DFT results

AgRh₅Co₆Al₄ in Cm / GGA-PBEsol / mean bond length at the Rh site for 13-fold coordination 2.669 Å / mean bond length at the Ag site for 13-fold coordination 2.690 Å